Relaxed structures from a DFT study of Ga on P's site at the P core of the 30° Shockley partial in InP (F-43m)

They can include metastable forms and reference structures, such as a clean host or a free molecule. Learned potentials proposed many of the starting structures, and made any amorphous part.

The defect in the dipole's cell (GaIn288P287), relaxed in r2SCAN:
576
Lattice="22.3452 -20.4671 0.9988 21.172 20.4671 -0.9253 0 0 16.707" pbc="T T T"
P 13.002 9.781 -0.39
In 29.907 10.645 -0.352
In 27.55 7.22 -0.259
P 27.513 9.777 -0.264
In 15.431 10.627 -0.265
P 17.897 6.389 -0.215
P 25.145 6.375 -0.195
In 20.316 7.227 -0.186
P 20.283 9.781 -0.204
In 22.696 10.625 -0.206
P 15.463 13.188 -0.244
P 22.693 13.18 -0.17
In 17.887 14.039 -0.172
In 25.097 14.027 -0.214
P 22.817 2.968 -0.101
In 17.978 3.838 -0.144
In 25.222 3.819 -0.132
P 17.961 16.597 -0.08
P 25.113 16.58 -0.134
In 20.383 17.466 -0.064
In 15.866 0.443 0.036
In 22.942 0.415 0.032
P 13.53 -0.48 0.123
In 20.702 -2.983 0.177
In 27.998 -2.983 0.243
In 13.553 -3.033 0.277
P 30.528 -7.252 0.409
P 32.972 -3.752 0.374
In 11.18 -6.579 0.463
In 32.945 -6.334 0.495
P 11.235 -4.065 0.453
P 8.736 -7.279 0.602
In 6.337 -3.055 0.673
P 6.351 -0.503 0.738
In 35.412 -2.933 0.851
In 4.023 0.424 0.96
P 42.956 -0.443 1.094
In 40.561 0.421 1.164
P 4.257 2.961 1.23
P 35.614 -0.4 1.278
In 6.69 3.643 1.334
P 10.004 -0.663 1.51
In 35.919 3.884 1.516
P 6.937 6.247 1.497
P 35.965 6.436 1.553
P 33.515 3.125 1.687
In 9.369 7.139 1.675
In 31.144 7.29 1.698
P 31.129 9.837 1.721
In 11.786 10.65 1.684
P 11.911 2.94 1.774
P 14.249 6.384 1.786
P 28.762 6.388 1.824
P 16.656 9.788 1.833
In 26.314 10.633 1.831
In 14.321 3.828 1.865
In 28.827 3.826 1.887
P 21.53 6.38 1.909
In 16.673 7.23 1.866
In 23.941 7.227 1.894
P 23.907 9.785 1.879
In 19.077 10.634 1.884
P 19.093 13.192 1.919
P 26.308 13.192 1.861
In 21.507 14.046 1.929
P 31.261 -0.459 1.978
P 19.194 2.978 1.964
P 26.429 2.969 1.96
In 21.605 3.825 1.976
P 21.566 16.604 2.021
In 23.976 17.469 1.991
P 24.177 -0.442 2.116
In 12.242 0.424 2.113
In 19.349 0.429 2.142
In 26.578 0.414 2.075
P 16.948 -0.424 2.189
P 19.514 -17.486 2.296
In 21.916 -16.619 2.25
P 21.997 -14.062 2.339
In 21.994 -6.391 2.346
P 21.929 -3.837 2.269
In 17.102 -2.977 2.298
In 24.343 -2.993 2.278
In 33.504 0.658 2.33
In 17.195 -13.193 2.396
In 24.411 -13.212 2.352
P 24.441 -10.653 2.381
P 17.199 -10.639 2.422
In 19.607 -9.793 2.378
In 26.864 -9.812 2.433
P 26.856 -7.254 2.396
P 19.582 -7.237 2.359
In 14.752 -6.402 2.438
P 14.708 -3.845 2.396
P 29.232 -3.846 2.364
In 9.97 -3.106 2.426
In 31.651 -2.956 2.398
In 29.279 -6.403 2.472
In 7.855 0.465 2.519
P 31.722 -10.737 2.591
In 12.375 -9.819 2.557
P 12.357 -7.268 2.593
P 34.157 -7.237 2.611
In 7.533 -6.422 2.698
P 7.561 -3.864 2.734
In 36.591 -6.408 2.832
P 36.653 -3.847 2.92
In 39.1 -3.012 3.015
P 2.975 -0.439 3.099
P 39.365 -0.463 3.234
In 0.583 0.433 3.153
In 36.974 0.371 3.347
Ga 8.187 2.883 3.564
P 37.089 2.956 3.568
In 34.772 7.268 3.659
In 32.377 3.986 3.803
P 10.603 6.24 3.778
P 32.342 6.516 3.789
P 13.008 9.779 3.79
In 29.925 10.668 3.819
In 10.692 3.606 3.933
In 12.998 7.202 3.861
In 27.558 7.241 3.913
P 27.526 9.8 3.91
In 15.432 10.636 3.911
P 15.455 13.199 3.933
P 15.548 2.978 3.993
P 30.034 2.966 3.962
In 17.972 3.823 4.04
In 25.222 3.825 4.04
P 17.899 6.381 3.964
P 25.155 6.383 3.979
In 20.317 7.231 3.992
P 20.297 9.79 3.972
In 22.711 10.648 3.971
P 22.731 13.211 4.005
In 17.88 14.042 4.009
In 25.142 14.081 3.963
P 25.227 16.652 4.041
In 30.123 0.385 4.106
P 22.821 2.972 4.071
P 17.943 16.599 4.109
In 20.362 17.466 4.118
P 27.732 -0.454 4.201
P 20.585 -0.436 4.214
In 15.658 0.431 4.238
In 22.979 0.42 4.195
P 23.095 -17.475 4.344
P 13.214 -0.429 4.349
In 18.305 -16.63 4.394
In 25.504 -16.605 4.372
P 25.619 -14.051 4.445
In 20.79 -13.209 4.434
P 23.207 -7.243 4.442
In 18.378 -6.393 4.449
P 18.319 -3.839 4.379
P 25.565 -3.849 4.385
In 20.721 -2.987 4.352
In 27.984 -2.997 4.426
P 18.384 -14.066 4.471
In 28.051 -13.216 4.518
P 28.09 -10.652 4.527
P 20.81 -10.649 4.465
In 16.001 -9.799 4.521
In 23.224 -9.8 4.465
P 15.976 -7.247 4.51
In 25.628 -6.404 4.472
P 32.988 -3.735 4.546
In 13.476 -2.978 4.459
P 13.602 -10.655 4.612
In 30.521 -9.807 4.647
P 30.533 -7.233 4.579
In 11.116 -6.349 4.65
In 32.952 -6.318 4.667
P 11.055 -3.756 4.651
P 8.734 -7.243 4.776
In 6.463 -2.894 4.842
P 6.784 -0.282 4.889
In 35.454 -2.973 5.021
In 4.303 0.477 5.12
In 33.593 0.653 5.13
P 42.879 -0.441 5.283
In 40.487 0.427 5.367
P 4.4 3.025 5.447
P 35.838 -0.474 5.482
In 6.81 3.984 5.5
In 35.947 3.893 5.674
P 35.976 6.442 5.734
P 6.907 6.502 5.66
In 9.383 7.209 5.803
P 33.561 3.104 5.86
In 31.138 7.302 5.894
P 31.127 9.848 5.899
In 11.799 10.679 5.853
In 28.815 3.832 6.028
P 14.253 6.374 5.97
P 28.757 6.394 5.995
In 16.676 7.231 6.04
P 16.66 9.789 6.006
In 26.315 10.635 6.006
P 26.305 13.194 6.043
P 11.973 2.893 6.057
P 19.204 2.98 6.143
P 26.42 2.97 6.133
In 14.367 3.817 6.093
P 21.535 6.381 6.084
In 23.945 7.229 6.066
P 23.909 9.786 6.055
In 19.081 10.636 6.057
P 19.102 13.194 6.089
In 21.517 14.054 6.098
In 23.993 17.498 6.133
P 31.471 -0.384 6.181
In 21.614 3.825 6.152
P 21.584 16.613 6.181
P 16.971 -0.434 6.282
P 24.15 -0.446 6.308
In 19.367 0.429 6.275
In 26.54 0.415 6.275
In 21.898 -16.613 6.438
P 19.494 -17.481 6.477
P 21.994 -14.055 6.518
In 24.408 -13.194 6.533
P 19.582 -7.236 6.542
In 21.994 -6.394 6.527
P 14.71 -3.854 6.519
P 21.927 -3.839 6.454
P 29.26 -3.819 6.536
In 17.103 -2.986 6.453
In 24.34 -2.996 6.46
In 17.204 -13.19 6.572
P 17.203 -10.636 6.606
P 24.443 -10.638 6.558
In 19.611 -9.792 6.559
In 26.868 -9.799 6.61
P 26.867 -7.238 6.572
In 14.759 -6.409 6.594
In 29.292 -6.382 6.646
In 31.682 -2.908 6.573
In 12.145 0.394 6.574
In 12.375 -9.821 6.69
P 12.36 -7.271 6.677
P 31.736 -10.682 6.755
P 34.163 -7.216 6.785
In 7.524 -6.409 6.871
P 7.525 -3.849 6.94
In 9.934 -3.074 6.882
In 36.597 -6.4 7.022
P 36.646 -3.844 7.128
In 39.084 -2.993 7.204
P 3.012 -0.406 7.165
In 7.7 0.51 7.181
In 0.608 0.443 7.268
P 39.307 -0.442 7.457
In 36.915 0.451 7.602
P 8.087 3.021 7.579
P 9.94 -0.601 7.713
P 37.09 3.007 7.76
In 34.76 7.28 7.832
In 32.361 3.905 7.949
P 10.584 6.334 7.935
In 10.568 3.757 7.985
P 32.351 6.46 7.953
In 13.006 7.222 8.031
P 13.011 9.794 7.962
In 29.906 10.659 7.993
P 29.996 3 8.126
P 17.909 6.394 8.14
In 27.552 7.224 8.092
P 20.292 9.79 8.149
P 27.515 9.783 8.086
In 15.439 10.635 8.087
In 22.704 10.637 8.148
P 15.47 13.196 8.109
In 25.108 14.05 8.14
In 30.177 0.452 8.209
P 15.607 2.977 8.197
In 18.008 3.844 8.228
In 25.224 3.821 8.221
P 25.146 6.377 8.157
In 20.325 7.235 8.169
P 22.705 13.194 8.183
In 17.894 14.045 8.18
P 25.137 16.607 8.216
P 27.785 -0.437 8.346
P 22.819 2.969 8.253
P 17.967 16.602 8.271
In 20.39 17.472 8.286
P 20.54 -0.432 8.398
In 15.88 0.44 8.398
In 22.945 0.414 8.383
P 23.108 -17.469 8.514
In 25.52 -16.594 8.53
In 20.705 -2.984 8.528
P 13.545 -0.49 8.504
In 18.317 -16.618 8.584
P 25.618 -14.038 8.625
In 20.794 -13.203 8.615
P 20.818 -10.645 8.644
In 23.231 -9.795 8.648
P 23.216 -7.239 8.62
In 18.366 -6.389 8.627
In 25.635 -6.396 8.649
P 18.298 -3.832 8.556
P 25.579 -3.839 8.561
In 13.559 -3.042 8.639
In 27.999 -2.981 8.595
P 18.388 -14.058 8.652
In 28.031 -13.164 8.741
P 28.081 -10.612 8.73
In 15.986 -9.795 8.697
P 15.958 -7.238 8.688
P 32.975 -3.74 8.726
P 13.576 -10.63 8.785
In 30.522 -9.798 8.824
P 30.531 -7.225 8.758
In 11.176 -6.559 8.814
In 32.951 -6.319 8.846
P 11.227 -4.042 8.812
P 8.732 -7.261 8.939
In 6.35 -2.977 9.051
In 35.414 -2.927 9.203
P 6.401 -0.412 9.165
In 4.062 0.484 9.329
P 42.96 -0.437 9.442
In 40.563 0.425 9.516
P 35.612 -0.395 9.63
P 4.406 3.017 9.605
In 6.861 3.849 9.679
P 6.919 6.403 9.813
In 35.916 3.886 9.868
P 35.965 6.437 9.905
P 9.979 -0.629 9.957
P 33.512 3.128 10.039
In 9.362 7.212 9.996
In 31.144 7.29 10.046
In 11.798 10.675 10.031
P 11.9 2.927 10.109
P 14.251 6.385 10.137
P 31.128 9.838 10.063
In 14.313 3.829 10.226
In 28.827 3.826 10.239
P 28.762 6.387 10.175
In 16.676 7.23 10.217
In 23.942 7.226 10.247
P 16.657 9.788 10.186
P 23.907 9.783 10.233
In 19.077 10.634 10.236
In 26.314 10.631 10.182
P 26.306 13.187 10.212
P 31.259 -0.455 10.332
P 19.206 2.976 10.334
P 26.43 2.968 10.313
In 21.614 3.825 10.336
P 21.532 6.38 10.264
P 19.093 13.192 10.272
In 21.507 14.046 10.281
In 23.975 17.471 10.333
In 26.579 0.413 10.429
P 21.566 16.604 10.371
P 16.963 -0.431 10.546
P 24.179 -0.444 10.469
In 12.249 0.412 10.489
In 19.361 0.426 10.497
In 21.915 -16.615 10.616
P 21.931 -3.837 10.622
In 24.346 -2.996 10.634
P 19.513 -17.483 10.655
P 21.995 -14.057 10.699
In 17.195 -13.192 10.749
In 24.407 -13.2 10.718
P 24.44 -10.643 10.744
In 19.609 -9.792 10.732
P 19.585 -7.237 10.712
In 21.997 -6.392 10.701
P 29.233 -3.839 10.719
In 17.11 -2.984 10.652
In 33.502 0.661 10.683
P 17.201 -10.638 10.775
In 26.857 -9.785 10.809
P 26.853 -7.232 10.761
In 14.757 -6.411 10.79
In 29.281 -6.395 10.828
P 14.718 -3.856 10.751
In 9.963 -3.099 10.794
In 31.653 -2.951 10.752
P 31.729 -10.681 10.936
In 12.375 -9.823 10.903
P 12.36 -7.273 10.934
P 34.164 -7.218 10.962
In 7.533 -6.429 11.043
P 7.558 -3.877 11.086
In 7.825 0.44 11.11
In 36.598 -6.398 11.184
P 36.656 -3.839 11.272
In 39.102 -3.009 11.365
P 2.97 -0.436 11.429
In 0.58 0.437 11.503
P 39.362 -0.46 11.582
In 36.971 0.373 11.699
P 8.14 2.927 11.748
P 37.082 2.957 11.921
In 34.77 7.267 12.011
In 10.598 3.724 12.135
P 10.585 6.308 12.106
P 32.34 6.518 12.14
P 13.006 9.785 12.14
In 32.374 3.988 12.156
In 13.002 7.212 12.207
In 29.926 10.653 12.167
P 15.531 2.97 12.35
P 30.033 2.966 12.316
P 17.891 6.375 12.318
P 25.154 6.379 12.332
In 20.311 7.222 12.346
In 27.558 7.236 12.265
P 20.286 9.78 12.326
P 27.524 9.793 12.262
In 15.431 10.636 12.264
In 22.7 10.632 12.325
P 15.453 13.199 12.286
In 25.122 14.047 12.316
P 22.826 2.969 12.429
In 17.959 3.818 12.398
In 25.226 3.823 12.395
P 22.713 13.191 12.359
In 17.877 14.04 12.362
P 25.186 16.609 12.392
In 22.983 0.418 12.55
In 30.122 0.386 12.461
P 17.937 16.597 12.461
In 20.356 17.461 12.466
P 27.732 -0.455 12.556
P 20.591 -0.439 12.571
In 15.673 0.424 12.591
P 23.124 -17.473 12.692
In 18.296 -16.627 12.747
In 25.546 -16.61 12.7
P 18.323 -3.843 12.734
P 25.565 -3.847 12.747
In 20.725 -2.99 12.706
P 13.238 -0.443 12.702
P 18.381 -14.064 12.827
P 25.625 -14.054 12.805
In 20.787 -13.204 12.791
P 20.808 -10.645 12.822
In 23.223 -9.796 12.827
P 23.207 -7.24 12.801
In 18.379 -6.396 12.803
In 25.628 -6.402 12.842
In 13.484 -2.995 12.813
In 27.985 -2.997 12.783
In 28.051 -13.211 12.896
P 28.091 -10.649 12.898
In 16 -9.802 12.875
P 15.977 -7.251 12.864
P 30.534 -7.226 12.936
P 32.989 -3.732 12.901
P 13.6 -10.657 12.962
In 30.52 -9.799 13.006
In 11.12 -6.375 12.995
In 32.953 -6.315 13.022
P 11.069 -3.787 12.992
P 8.734 -7.262 13.118
In 6.429 -3.006 13.219
P 6.721 -0.446 13.283
In 35.455 -2.971 13.374
In 4.279 0.422 13.47
In 33.591 0.653 13.484
P 42.866 -0.447 13.625
In 40.479 0.426 13.716
P 35.838 -0.473 13.835
P 4.439 2.975 13.77
In 6.883 3.801 13.841
In 35.943 3.894 14.029
P 6.936 6.362 13.975
P 35.971 6.443 14.089
P 33.557 3.105 14.214
In 9.368 7.196 14.169
In 31.137 7.3 14.248
In 11.794 10.668 14.209
P 11.837 2.887 14.317
P 14.23 6.358 14.318
P 28.756 6.392 14.349
P 31.125 9.844 14.254
In 14.273 3.794 14.412
In 28.816 3.831 14.383
P 21.529 6.375 14.438
In 16.658 7.215 14.393
In 23.94 7.219 14.42
P 16.646 9.775 14.359
P 23.901 9.774 14.409
In 19.068 10.623 14.411
In 26.309 10.617 14.36
P 19.089 13.181 14.443
P 26.296 13.17 14.396
P 31.47 -0.386 14.536
P 19.198 2.975 14.494
P 26.421 2.969 14.489
In 21.609 3.821 14.505
In 21.502 14.038 14.452
P 21.561 16.596 14.534
In 23.969 17.464 14.487
P 16.976 -0.438 14.638
In 19.369 0.425 14.629
In 26.541 0.415 14.631
P 24.151 -0.445 14.665
P 19.49 -17.482 14.822
In 21.893 -16.613 14.771
P 21.926 -3.838 14.811
In 17.106 -2.989 14.807
In 24.339 -2.994 14.817
P 21.995 -14.057 14.871
In 17.2 -13.189 14.927
In 24.411 -13.198 14.888
P 24.445 -10.643 14.917
In 19.606 -9.791 14.915
P 26.87 -7.255 14.938
P 19.579 -7.236 14.899
In 14.759 -6.415 14.949
In 21.991 -6.392 14.884
P 14.714 -3.86 14.876
P 29.26 -3.825 14.894
In 31.681 -2.912 14.929
In 12.124 0.392 14.884
P 17.199 -10.636 14.962
In 12.375 -9.83 15.043
In 26.876 -9.822 14.988
P 12.361 -7.282 15.029
In 29.292 -6.389 15.008
P 31.728 -10.696 15.111
P 34.159 -7.224 15.14
In 7.528 -6.471 15.228
In 9.939 -3.138 15.212
P 7.536 -3.928 15.296
In 36.592 -6.405 15.376
P 36.643 -3.848 15.481
P 2.971 -0.443 15.506
In 7.695 0.419 15.496
In 39.081 -2.996 15.557
In 0.582 0.429 15.614
P 39.306 -0.444 15.81
P 9.955 -0.663 15.989
In 36.914 0.449 15.957
P 8.078 2.928 15.971
P 37.089 3.005 16.112
In 34.758 7.281 16.189
In 32.361 3.905 16.305
P 10.574 6.307 16.29
P 32.349 6.46 16.31
In 10.56 3.728 16.352
In 12.996 7.208 16.387
P 15.567 2.976 16.513
P 29.997 3 16.482
In 30.178 0.451 16.564
P 27.785 -0.438 16.702
P 23.091 -17.482 16.842
In 25.499 -16.616 16.817
P 20.537 -0.432 16.756
In 18.317 -16.62 16.934
P 18.295 -3.831 16.914
P 25.578 -3.841 16.916
P 18.386 -14.06 17.005
P 25.627 -14.067 16.969
In 20.792 -13.205 16.966
P 20.814 -10.647 16.997
In 23.227 -9.797 17.001
P 15.954 -7.238 17.046
P 23.214 -7.24 16.974
In 18.362 -6.388 16.983
In 25.633 -6.398 17.004
In 28.077 -13.289 17.086
P 28.099 -10.708 17.085
P 13.572 -10.629 17.144
In 15.982 -9.794 17.054
In 30.519 -9.831 17.19
